Computed values

Q: What does r2SCAN give for a dilute La impurity in tetragonal tantalum metal (P42/mnm)?
A: The enthalpy of solution of La substituting for Ta is 2.50 eV, the enthalpy of solution of La substituting for Ta at the solubility limit is 2.50 eV and the change in supercell volume on replacing one tantalum atom with lanthanum is 8.3 Å3.